[scalar-relativistic CCSD(T)] isolated neutral Li–Cs atom pair, most stable electronic state found within the spin-unrestricted approach (remark: unlike r2SCAN's): N↑ − N↓ at 0.125 Å separation = 0.00, N↑ − N↓ at 0.15 Å separation = 0.00, N↑ − N↓ at 0.35 Å separation = 0.00, N↑ − N↓ at 0.4 Å separation = 0.00, N↑ − N↓ at 0.8 Å separation = 0.00, N↑ − N↓ at 0.9 Å separation = 0.00
[scalar-relativistic Hartree-Fock] isolated neutral Ga–Ir atom pair, most stable electronic state found within the spin-unrestricted approach (remark: unlike r2SCAN's): N↑ − N↓ at 1.3 Å separation = 2, N↑ − N↓ at 1.4 Å separation = 2, N↑ − N↓ at 1.5 Å separation = 2